Simulation summary

Within detailed balance with unit sticking on r²SCAN+rVV10//rev-vdW-DF2, CHCOH on Rh(100) (remark: the same calculation in rev-vdW-DF2 missed its lab check on binding energies) is found to have a log10 of the desorption rate constant in s⁻¹ (200 °C) of -27.6, a log10 of the desorption rate constant in s⁻¹ (300 °C) of -19.7 and a log10 of the desorption rate constant in s⁻¹ (400 °C) of -14.1.

Within r²SCAN+rVV10, a free-standing rutile (P42/mnm) TiO<sub>2</sub>(110) slab with 6 cation layers (2×1 cell, bare, doped with 1 Ba for Ti and 1 O vacancy per 38 Å² cell, dopants in the outermost cation layer) (remark: not checked against measurements; the k-mesh can miss a band edge) is found to have an ionisation energy (face near the dopants) of 6.37 eV, an ionisation energy (far face) of 7.65 eV, an electron affinity (face near the dopants) of 4.14 eV, an electron affinity (far face) of 5.42 eV and a calculated band gap (counting any surface states) of 2.23 eV.

the decomposition of surface-bound CH<sub>3</sub>C(CH)OH to surface-bound CH<sub>3</sub>C(C)OH and hydrogen adatom on Ir(100) was studied in harmonic transition-state theory on rev-vdW-DF2 (remark: this method missed its lab check on barriers), where its log10 of the forward rate constant in s⁻¹ (200 °C) equals 7.7, its log10 of the forward rate constant in s⁻¹ (300 °C) equals 8.7, its log10 of the forward rate constant in s⁻¹ (400 °C) equals 9.5 and its log10 of the backward rate constant in s⁻¹ (300 °C, per site at unit coverages) equals 1.1.

Within r²SCAN on HSE06 geometries, the gallium-fluorine pair (Ga<sub>Al</sub>–F<sub>O</sub>) in theta-Al<sub>2</sub>O<sub>3</sub> (charge 0, spin 1/2, on the Al site with 4 O at a mean 1.77 Å and the O site with 3 Al at a mean 1.83 Å, about Cs symmetry, nucleus: O with 2 Al at 1.74 to 1.82 Å and 1 Ga at 1.87 Å, 1.87 Å from the atom with the most spin, mean of 2 alike) (remark: this charge is never the stable one) is found to have a quadrupole coupling eQVzz/h of ¹⁷O of 4.33 MHz and a net spin on the atom (in its Voronoi cell) of 0.074 electrons.

Within r²SCAN+rVV10, the etch step (*NH)2(*O)Si(OH) + HF(g) + NH3(g) → (*NH)2SiF(OH) + *OH + NH3(g) (HF breaking the Si-O back bond, with NH3 as the proton's relay) on amorphous Si2N2O with 1.7 NH2, 3.4 OH and 3.4 NH per nm² (at the Si that starts bonded to O at 1.62, O at 1.66, N at 1.70 and N at 1.73 Å, whose 1.66 Å bond breaks, 1.18 nm² cell) (remark: one patch of a glass that a learned potential made; one site of one small amorphous model; the surface is metastable, as it has a lower form) is found to have a highest occupied level of the slab (before the step, relative to vacuum) of -5.58 eV and a lowest unoccupied level of the slab (before the step, relative to vacuum) of -1.15 eV.

Within ωB97X-D3(BJ), the protonolysis reaction WBr₅(g) + CH₃OH(g) → W(CH₃O)Br₄(g) + HBr(g) is found to have a W-Br distance (reacting bond in the first reactant) of 2.39 Å, a W-Br Mayer bond order (reacting bond in the first reactant) of 1.20, a Hirshfeld charge on the W in the first reactant of 0.39 e, a H-O distance (reacting bond in the second reactant) of 0.96 Å and a H-O Mayer bond order (reacting bond in the second reactant) of 0.98.

Within LAK on r²SCAN geometries, MgZnO<sub>2</sub> (Pmc21) with 6.25% of the Zn sites occupied by Si (1.3×10²¹ cm⁻³) (ordered alloy, periodic array of neutral dopants, at the undoped r2SCAN lattice, no spin-orbit coupling) (remark: the same calculation in HSE06 missed its lab check) is found to have a rise of the absorption edge (undoped host with as many electrons in rigid bands) of 1.577 eV, an optical effective mass (undoped host with as many electrons in rigid bands) of 0.596 m_e and a unscreened plasma energy (undoped host with as many electrons in rigid bands) of 2.47 eV.

A hydroxyl's O at an O vacancy holding two H (charge +2) in In-Ga-Zn oxide (amorphous, 1:1:2 metal atomic ratio) was studied in r2SCAN meta-GGA (remark: such values missed their lab check; a learned potential made the glass; some sites include a lasting rearrangement of the glass), where its size of the quadrupole coupling C_Q of ¹⁷O (mean over 8 sites) equals 5.53 MHz, its size of the quadrupole coupling C_Q of ¹⁷O (lowest of 8 sites) equals 3.98 MHz, its size of the quadrupole coupling C_Q of ¹⁷O (highest of 8 sites) equals 6.79 MHz and its scatter (1σ) of the size of the quadrupole coupling C_Q of ¹⁷O (over 8 sites) equals 1.04 MHz.

Within r2SCAN meta-GGA, titanium on the silicon sublattice at the C-core 90° Shockley partial dislocation in cubic CSi in F-43m (Burgers vector 1/6⟨112⟩, line along ⟨110⟩, glide plane (111), core structure: glide set, with the double-period reconstruction, one defect per 12.3 Å of line) is found to have a distance from Ti to its nearest atom (at the core, charge 0) of 1.96 Å, a Löwdin charge of Ti (at the core, charge 0) of 1.18 e, a distance of its best site from the core's centre (charge 0) of 0.7 Å and an excess Voronoi volume of its best site in the clean core (charge 0) of 5.1 %.

Within r²SCAN+rVV10, initially bare Ag(111), after adsorbing 3.5 O per nm² (0.86 nm² cell) (remark: from a provisional projection) is found to have a mean ICOHP of the intact back bonds to Ag before the modification (surface Ag bonded to 1 O of the added atoms) of -0.62 eV and a mean ICOHP of the intact back bonds to Ag after the modification (surface Ag bonded to 1 O of the added atoms) of -0.56 eV.

A Zn atom (with a share of the trapped electrons; neighbours O at 2.01, 2.03 and 2.04 Å; nearest metal Zn at 2.66 Å; 1.55 Å from the defect) at an O vacancy (charge 0; the missing O was bonded to 2 In and 2 Zn; nearest metals Zn at 1.6 Å, Zn at 1.7 Å, In at 2.0 Å, In at 2.3 Å and Ga at 3.3 Å) in In-Ga-Zn oxide (amorphous, 5:1:3 metal atomic ratio) was studied in r2SCAN meta-GGA (remark: a learned potential made the glass; the structure isn't a minimum in HSE06), where its gain of s electrons in the atom's sphere (relative to the same atom without the defect) equals 0.05.

Within HSE06 hybrid DFT, the germanium-germanium pair (Ge<sub>Zr</sub>–Ge<sub>Zr</sub>) in monoclinic O<sub>2</sub>Zr in P2<sub>1</sub>/c (in its lowest form at each charge) (remark: not checked against measurements) is found to have a transition level above the valence band top at a hydrostatic volume change of -1.5% (0/-2) of 3.884 eV, a transition level above the valence band top at a hydrostatic volume change of +1.5% (0/-2) of 3.717 eV, a transition level above the valence band top at -2% biaxial strain in the (001) plane (0/-2) of 4.162 eV, a transition level above the valence band top at +2% biaxial strain in the (001) plane (0/-2) of 3.537 eV, a transition level above the valence band top at -1% strain under uniaxial stress along [100] (0/-2) of 3.853 eV and a transition level above the valence band top at +1% strain under uniaxial stress along [100] (0/-2) of 3.731 eV.

Within rev-vdW-DF2, the reaction CH4* → CH3* + H* on Si-terminated MnP-type RhSi(011) (axes b < a < c) precovered with 8.8 CH3 per nm² (1.58 nm² cell) (remark: this method missed its lab check on clean surfaces' barriers; the layer rearranges into a lower form than its reference; the layer has a lower arrangement that the search missed; the barrier may be too high, as the path starts above the reactants' lowest state; counts from the reactant's rearranged layer; the top may be too high, as its layer is in a higher form than the reactant's; the search may have missed a lower arrangement of the layer; the barrier may be too low, as DFT didn't follow the whole path) is found to have an activation barrier from the adsorbed reactant of 1.91 eV.

Within r²SCAN+rVV10, the etch step (*O)3SiF + CH3F(g) → (*O)2SiF2 + *OCH3 (CH3F breaking the Si-O back bond) on amorphous SiO2 with 4.1 F per nm² (at the Si that starts bonded to F at 1.56, O at 1.61, O at 1.62 and O at 1.64 Å, whose 1.61 Å bond breaks, 1.45 nm² cell) (remark: one patch of a glass that a learned potential made; one site of one small amorphous model; other bonds change too; the surface is metastable, as it has a lower form; charges from the smooth valence density) is found to have a total Bader charge of the atoms that came from the gas (with the products adsorbed) of -0.20 e.

Within r2SCAN meta-GGA, N on Si's site near the interface of SiO2 on Si(001) (model 3) (0.8 Å into the amorphous SiO2 from interface 1) (remark: one site in one model; shallow levels aren't counted; includes a wider rearrangement of the stack; its rebonding leaves an atom further out short of a bond) is found to have a stable charge with the Fermi level at the VBM of Si of 1 e and a stable charge with the Fermi level at the CBM of Si of -1 e.

The reaction Mg-O + HF → Mg-F + H-O of one molecule with one Mg-O bond in glassy CaMgSi<sub>2</sub>O<sub>6</sub> (at one 2 Å bond picked for a low transition state, with the attacked Mg bonded to 5 O, and the leaving O to 1 Si, 2 Mg and 1 Ca at angles of 93°, 113° and 118° to the bond) was studied in PBE0-D3(BJ) on r²SCAN+rVV10 geometries (remark: the same calculation in r2SCAN+rVV10 missed its lab check on reaction energies; a learned potential made the glass; other bonds change too; the search is unsure in glasses with a metal; the molecule splits at another bond first; the attacked bond doesn't fully break), where its reaction energy (from the free gas and the empty glass, negative if favourable) equals -1.36 eV.

Within r²SCAN + Landauer transport, the (30-31)[1-210] symmetric tilt grain boundary in hcp Ti (remark: this method missed its lab check) is found to have a specific resistance of one spin channel alone (spin up) of 5.55 fΩ m² and a specific resistance of one spin channel alone (spin down) of 7.35 fΩ m².

The titanium-aluminum pair (Ti<sub>Mg</sub>–Al<sub>Mg</sub>) in MgO (charge 0, spin 3/2, about C2v symmetry, nucleus: O with 6 Mg at 2.09 to 2.11 Å, 3.63 Å from the atom with the most spin, mean of 4 alike) was studied in HSE06 hybrid DFT, where its isotropic ¹⁷O hyperfine coupling a equals -3.91 MHz, its axial ¹⁷O hyperfine coupling b (A∥ = a + 2b) equals -0.31 MHz, its quadrupole coupling eQVzz/h of ¹⁷O equals -0.32 MHz, its field-gradient asymmetry η equals 0.42, its net spin on the atom (in its Voronoi cell) equals 0.007 electrons and its net s spin on the atom (in its PAW sphere) equals 0.001 electrons.

the inward F diffusion step at the CoSi<sub>2</sub>(110) surface terminated by Co and Si (1.2 F atoms/nm², from its most stable site on the surface to that up to 2.15 Å deep) was studied in rev-vdW-DF2 (remark: not checked against measurements), where its overall barrier (without zero-point energy) equals 4.21 eV, its zero-point correction to the barrier equals 0 eV and its rate prefactor (300 °C) equals 1.5e+12 s⁻¹.

Within HSE06 hybrid DFT, the silicon-boron pair (Si<sub>Hf</sub>–B<sub>Si</sub>) in hafnon (HfO<sub>4</sub>Si) (charge -2, spin 1/2, about Cs symmetry, nucleus: Si with 3 O at 1.75 to 1.80 Å, part of the defect and with the most spin) (remark: the isotropic part lacks core polarization) is found to have an isotropic ²⁹Si hyperfine coupling a of -2523 MHz and an axial ²⁹Si hyperfine coupling b (A∥ = a + 2b) of -49.9 MHz.

A neutral Te atom on Si's site in clean Si(001)-2×1 (2.36 nm² cell) was studied in rev-vdW-DF2//r²SCAN+rVV10 (remark: r2SCAN+rVV10 missed its lab check; a structure isn't fully relaxed; includes a rearrangement of the surface; its electronic state is in doubt; may include the trapping of the dopant's carrier), where its segregation energy from the ninth atomic layer to the fourth atomic layer (under a dimer row) (negative if favourable) equals -1.23 eV.

Within HISS, interstitial O in amorphous In-Ga-Zn oxide (In:Ga:Zn = 1:2:1) (at a site where it rests at charge 0 as a peroxide ion, with O bonded to In at 2.11 Å, Zn at 2.11 Å, and O bonded to Ga at 1.85 Å, In at 2.32 Å, Fermi level at the conduction band minimum, against ½O2) (remark: a learned potential made the glass; not checked against measurements, and a related check on crystals missed; a single hole may be bound too weakly; one site in one model) is found to have a formation energy (charge -1) of -0.44 eV.

Within r2SCAN meta-GGA, an O atom (bonded to 2 Ga and 1 Zn at 1.83 to 1.94 Å) in amorphous Ga-Zn oxide (Ga:Zn = 2:1) (defect-free, quenched sample 5) (remark: such values missed their lab check; a learned potential made the glass) is found to have a quadrupole coupling C_Q of ¹⁷O of 5.19 MHz and a field-gradient asymmetry η of 0.28.

Within r²SCAN+rVV10, TaCl<sub>5</sub> on bare La<sub>2</sub>O<sub>3</sub>(0001) in its hexagonal polymorph (coverage 0.83 per nm², intact) is found to have a net Bader charge on the adsorbate of -0.38 e and a vacuum level shift on adsorption of 1.16 eV.